DFT results

According to rev-vdW-DF2, an adlayer of dmbd on Ru(10-15) (1.35 nm² cell, dmbd: 2,3-dimethylbutadiene) has a work function (0.7 per nm²) of 4.37 eV, a mean Bader charge per adsorbate (0.7 per nm²) of -0.37 e, a work function (1.5 per nm²) of 3.98 eV, a mean Bader charge per adsorbate (1.5 per nm²) of -0.42 e, a work function (2.2 per nm²) of 3.68 eV and a mean Bader charge per adsorbate (2.2 per nm²) of -0.44 e.
According to PBEsol + Landauer transport, Ru at the symmetric Σ9 (221)[1-10] tilt GB in Mo (bcc) (substituted for Mo, areal solute concentration 3.36 atoms/nm²) (remark: the same calculation in r2SCAN missed its lab check on pure metals' clean boundaries; may not be converged) has a specific resistance added to the clean boundary's of 0.006 fΩ m², a specific resistance of 0.852 fΩ m², a mean electron reflection probability of 51.3 % and a Landauer conductance per area of 0.6024 ×10¹⁵ S/m².
According to r²SCAN, tetragonal (P42/nmc) ZrO2 with Mg on 3.12% of the cation sites and Nb on 6.25% of the cation sites (stress-free, one quasi-random Zr29Nb2MgO64 cell) (remark: the same calculation in r2SCAN+rVV10 missed its lab check) has a mean static permittivity (at fixed strain) of 60.2, a lowest principal static permittivity (at fixed strain) of 18.4, a middle principal static permittivity (at fixed strain) of 78.8 and a highest principal static permittivity (at fixed strain) of 83.5.
At the ωB97X-D3(BJ) level, the pre-reactive complex for the protonolysis reaction In(CH3)3 + CH3OH → In(CH3O)(CH3)2 + CH4 in the gas phase (singlet spin state) shows a H-C distance (bond that the reaction forms) of 3.42 Å and a H-C Mayer bond order (bond that the reaction forms) of 0.00.
At the CCSD(T)//ωB97X-D3(BJ) level, the gas-phase dissociative ionization e⁻ + AlH(NEtMe2) → Al(NEtMe2)⁺ + H + 2 e⁻ (remark: not checked against measurements) shows a thermochemical threshold energy at 0 K of 7.73 eV.
According to transition-state theory on optB88-vdW//r2SCAN+rVV10 (no better than guessing on published processes), the initial uptake of bis(cyclopentadienyl)ruthenium after the inhibitor trimethoxy(propyl)silane (100 Pa; a full layer wherever it stays) on clean TiN(100) slab versus an a-Si3N4 slab with mixed termination (4.3 NH2 + 4.3 NH per nm²) (at 10 Pa precursor) (remark: r2SCAN+rVV10 missed its lab check on sticking probabilities; first steps on ideal surfaces, not a film's selectivity; one patch of a glass that a learned potential made; the slab has a lower form; this approach missed its lab check on selectivity) has a log10 of the uptake rate on TiN(100) over that on Si3N4 (150 °C) of -0.3.
At the r2SCAN on HSE06 geometries level, the point defect Co_Zn in zincite (ZnO) (charge +1, spin 2, about Cs symmetry, nucleus: Zn with 4 O at 1.96 to 2.02 Å, 3.24 Å from the atom with the most spin) shows a quadrupole coupling eQVzz/h of ⁶⁷Zn of 11.0 MHz and a net spin on the atom (in its Voronoi cell) of 0.009 electrons.
At the LAK ΔSCF on r2SCAN geometries level, a Ga atom (neighbours O at 1.87, 1.88, 2.09 and 2.10 Å; H at 1.62 Å; nearest metal Ga at 3.03 Å; 1.62 Å from the defect) at an O vacancy holding two H (charge 0; as two H on metals; the missing O was bonded to 3 Ga; nearest metals Ga at 1.8 Å, Ga at 1.8 Å, Ga at 2.5 Å, Ga at 3.1 Å and Ga at 3.5 Å) in amorphous Ga2O3 (remark: not checked against measurements; a learned potential made the glass) shows a core-level Ga 2p binding-energy shift (relative to its element's mean in the defect-free film) of 0.64 eV.
At the r²SCAN level, yttrium-doped wurtzite GaN (41.7% of cation sites) (cell and ions relaxed to zero stress, single Ga28Y20N48 SQS cell) (remark: not checked against measurements) shows a longitudinal sound speed along c at open circuit of 6.23 km/s.
At the DD-r2SCAN + one-dimensional multiphonon theory with HSE06 coupling level, Pt on Ge's site in diamond-cubic Ge (Fd-3m) (net spin 0 μB at charge 0 and 1 μB at charge -1) (remark: the spin is unsure; the carrier changes its orbital on the way; from an extrapolated curve; such values missed their lab check badly, and real capture can be far faster) shows a direct multiphonon capture cross-section at 300 K (electron capture at charge 0) of 6.5e-18 cm².
According to rev-vdW-DF2//r2SCAN+rVV10, the reaction Cl* + H* → HCl(g) (recombinative desorption) at neighbouring atoms of two dimers in one row (Si-Cl and Si-H) on otherwise clean Si(001)-2x1 strained in plane by +1.5% (surface cell area 2.44 nm²) (remark: not checked against measurements) has a reaction energy (to the separated products) of 2.42 eV.
According to rev-vdW-DF2//PBE0-D3(BJ), the gas-phase reaction Sc2Cp4Cl2 → 2 ScCp2Cl (remark: not checked against measurements) has a dissociation enthalpy at 298 K of 146.7 kJ/mol.
According to rev-vdW-DF2, CH3CHCHC adsorbed on the Rh(211) surface has a net Bader charge on the adsorbate of -0.34 e, a work function change on adsorption (one adsorbate per 1.07 nm²) of -0.52 eV and a highest harmonic wavenumber of the adsorbate of 3023 cm-1.
According to ωB97M-V//ωB97X-D3(BJ), gaseous RhCp(C2H4)2 (name: (cyclopentadienyl)bis(ethylene)rhodium) (remark: the ion is at best metastable) has a Rh 4d share of the extra electron's orbital in the relaxed anion of 48 %, a C 2p share of the extra electron's orbital in the relaxed anion of 46 % and a root-mean-square radius of the extra electron's orbital in the relaxed anion of 2.1 Å.
According to CCSD(T)//PBE0-D3(BJ), the gas-phase reaction Zr(NMe2)3(OtBu) → Zr(NMe2)3 + OtBu (remark: not checked against measurements) has a bond dissociation enthalpy at 298 K of 500.9 kJ/mol.
According to ωB97M-V//ωB97X-D3(BJ), the breakup of the free negative ion MoF2⁻ into MoF and F⁻ fragments (remark: not checked against measurements; a ground state's spin is unsure) has a dissociation energy at 0 K of 3.21 eV.
According to r2SCAN+rVV10, a free-standing (110) film of 6 cation layers cut from tetragonal (P42/nmc) Hf0.5Zr0.5O2 (indexed on a 3.6 × 3.6 × 5.2 Å cell, Hf and Zr in alternate planes, bare) (remark: the same calculation in HSE06 missed its lab check; it may have no barrier to the lower form; only metastable; the k-mesh can miss a band edge) has an ionisation energy (from the bulk band edge, mean of both faces) of 8.16 eV.
At the LAK level, MgPt5P (P4/mmm) (r2SCAN structure) shows a ballistic conductance per area (across the (001) plane) of 0.472 ×10¹⁵ S/m², a ballistic conductance per area (across the (100) plane) of 0.481 ×10¹⁵ S/m², a ballistic conductance per area (across the (110) plane) of 0.487 ×10¹⁵ S/m², a ballistic conductance per area (across the (101) plane) of 0.491 ×10¹⁵ S/m² and a ballistic conductance per area (across the (111) plane) of 0.494 ×10¹⁵ S/m².
At the LAK + Boltzmann transport with a constant relaxation time level, orthorhombic BaCuSn2 (Cmcm, No. 63) (r2SCAN-relaxed structure, c < a < b) (remark: the same calculation in r2SCAN missed its lab check on Hall coefficients for a constant mean free path; so anisotropic that a polycrystal's value can lie far from the mean) shows an ordinary weak-field Hall coefficient at 295 K (negative if electron-like) (field along a) of 5.02 ×10⁻¹⁰ m³/C, an ordinary weak-field Hall coefficient at 295 K (negative if electron-like) (field along b) of 0.079 ×10⁻¹⁰ m³/C, an ordinary weak-field Hall coefficient at 295 K (negative if electron-like) (field along c) of -0.358 ×10⁻¹⁰ m³/C and an ordinary weak-field Hall coefficient at 295 K (negative if electron-like) (averaged over directions) of 1.58 ×10⁻¹⁰ m³/C.
According to r2SCAN+rVV10, the polar orthorhombic Pca21 phase of HfO2 in which aluminum replaces 12.5% of the cations, filling consecutive cation planes normal to c one at a time, and 3.12% of the oxygen atoms are removed for charge balance (no applied stress, Hf28Al4O62 supercell, polarity inversion in 32 f.u. via the lowest-energy unconstrained route found) has a volume per cation site (at the transition state) of 32.96 Å³ and a computed band gap (at the transition state) of 4.51 eV.
At the ωB97M(2)//PBE0-D3(BJ) level, the gas-phase reaction GaH2(OMe) → GaH + MeOH (remark: not checked against measurements) shows an activation enthalpy at 298 K (one step) of 239.4 kJ/mol.
At the LAK on r2SCAN geometries level, a Ga atom (neighbours O at 1.82, 1.83 and 1.88 Å; nearest metal In at 3.12 Å; 1.8 Å from the defect) with the most spin in its sphere at an O vacancy holding one H (charge 0; as H on metal; the missing O was bonded to 2 In and 1 Ga; nearest metals Ga at 1.8 Å, In at 2.2 Å, In at 2.4 Å, Ga at 3.3 Å and Zn at 3.3 Å) in low-density a-InGaZnO4 model with ρ = 4.75 g·cm⁻³ (remark: not checked against measurements; a learned potential made the glass; it may ionize in a larger cell; the isotropic part lacks core polarization; this form is never the stable one in HSE06) shows an isotropic ⁶⁹Ga hyperfine coupling of 2286 MHz, a principal ⁶⁹Ga hyperfine value (smallest in size) of 2227 MHz, a principal ⁶⁹Ga hyperfine value (middle in size) of 2230 MHz and a principal ⁶⁹Ga hyperfine value (largest in size) of 2400 MHz.
At the PBEsol on r2SCAN geometries level, Al on Hf's site (3.1 Å into the orthorhombic Hf0.5Zr0.5O2 from the electrode's outer plane that the polarization points towards; nearest its centre are Al at 0.0 Å, O at 1.8 Å and O at 1.9 Å) in a stack of TiN(111)/o-Hf0.5Zr0.5O2/TiN(111) capacitor with 5.6 excess O atoms/nm² (remark: atoms' shifts narrowly missed their lab check; one small model of the interface; the oxide has a head-to-head domain wall) shows an initial-state O 1s binding-energy shift caused by the defect (one atom 1.8 Å from the defect's centre) of -0.19 eV, an initial-state O 1s binding-energy shift caused by the defect (mean over 2 atoms 1.9 Å from the defect's centre, the lower in value of 2 sorts there) of -0.36 eV, an initial-state O 1s binding-energy shift caused by the defect (one atom 1.9 Å from the defect's centre, the higher in value of 2 sorts there) of -0.24 eV, an initial-state O 1s binding-energy shift caused by the defect (one atom 2.0 Å from the defect's centre) of -0.20 eV, an initial-state Zr 3d binding-energy shift caused by the defect (one atom 3.0 Å from the defect's centre) of -0.22 eV and an initial-state Zr 3d binding-energy shift caused by the defect (mean over 2 atoms 3.1 Å from the defect's centre) of -0.14 eV.
At the transition-state theory on ωB97M-V//r2SCAN+rVV10 level, the reaction O-H* + Ru(dmpd)2 → O-Ru(dmpd)* + Hdmpd (Ru(dmpd)2 = bis(2,4-dimethylpentadienyl)ruthenium) at a full inhibitor layer of bis(dimethylamino)dimethylsilane (bound by SiMe2(NMe2)2 + H* → SiC4H12N* + C2H7N; 0.7 per nm²) on methylated amorphous SiO2 with 2.8 × 10¹⁴ Si-CH3/cm² and 1.4 × 10¹⁴ OH/cm² (SiOCH model) (1.45 nm² periodic slab, gas held at 10 Pa) (remark: not checked against measurements; a higher saddle may lie on the way; from a constrained structure, not a true saddle; one patch of a glass that a learned potential made; the slab may have a lower form; the true top may be higher; with estimated vibrations) shows a Arrhenius activation energy of the reaction from the adsorbed state (250 °C) of 2.85 eV, a log10 of the rate constant of the reaction from the adsorbed state in s⁻¹ (250 °C) of -13.0, a log10 of the reverse rate constant in s⁻¹ (250 °C) of 10.6 and a log10 of the reaction probability per collision (250 °C) of -25.1.
According to HSE, a Ge dangling bond (backed by two Ge and one O) with P in place of the Ge near the interface of SiO2 on Ge(001) (0.6 Å into the Ge from interface 1) (remark: one site in one model; not checked against measurements) has a passivation reaction energy (negative if exothermic) exchanging atoms with black P and Ge (Fermi level at mid-gap of Ge) of -0.50 eV.
At the ωB97M-V//PBE0-D3(BJ) level, the gas-phase reaction AsEt → As + Et shows a bond dissociation enthalpy at 298 K of 221.8 kJ/mol, a Gibbs energy of reaction at 298 K and 1 bar of 183 kJ/mol, a Gibbs energy of reaction at 500 K and 1 bar of 156 kJ/mol and a Gibbs energy of reaction at 700 K and 1 bar of 129 kJ/mol.
According to r2SCAN+rVV10 on rescaled rev-vdW-DF2 geometries, Cu in place of one Si atom 4.2 Å below the Si-terminated MnP-type RhSi(011) surface (axes b < a < c) (remark: the same calculation in rev-vdW-DF2 missed its lab check on pure metals) has a substitution energy (Cu taken from solid Cu, Si returned to solid Si) of 2.58 eV.
According to rev-vdW-DF2, NH3* + O* -> NH2* + OH* on Cu (111) (remark: not checked against measurements) has a reaction energy (each species adsorbed separately) of -0.02 eV.
According to optB88-vdW//rev-vdW-DF2, the elementary step Al(CH3)Cl2* → Al(CH3)Cl* + Cl* at the Al/Sc-terminated (111) surface of Al3Sc (remark: this method puts whole depositions too far uphill) has a reaction energy (each species adsorbed separately) of -0.20 eV.
At the TASK level, V_O near the interface of HfO2/SiO2 on Si0.5Ge0.5(001) pseudomorphically strained to Si (0.1 Å into the amorphous SiO2 from interface 1, the upper (001) face of Si0.5Ge0.5 against SiO2, at a site bonded to 2 Si) (remark: one site in one model; one charge is only metastable; not converged with the cell's size; the same calculation in HSE06 missed its lab check) shows a transition level above valence band of Si0.5Ge0.5 (0/-2) of 2.11 eV and a transition level above valence band of Si0.5Ge0.5 (-1/-2) of 1.07 eV.
According to r²SCAN, an K atom dissolved interstitially in amorphous W2N (atom relaxed after insertion at the largest voids, unweighted mean over sites) (remark: a learned potential made the glass) has a Bader charge of K (at rest) of 0.69 e, a Bader volume of K (at rest) of 14.2 Å³, a magnetic moment of K (at rest) of 0.0 μB and a distance from K to its nearest atom (at rest) of 2.51 Å.
At the ωB97M-V/SMD//B3LYP-D4 level, the aqueous-phase H3O⁺-promoted hydrolysis of the Si–N linkage in a Si(NHSiH3)(OSiH3)(OH)-NHSiH3 cluster representing silicon oxynitride (with 3 extra explicit water molecules and 1 M etchant, via an associative route other than the lowest route identified) (remark: this method missed its lab check; ωB97M-V's Si-N barriers are far below those from measured etch rates) shows a Gibbs energy barrier at 25 °C (largest rise from the reactants or any minimum reached first) of 52.6 kJ/mol.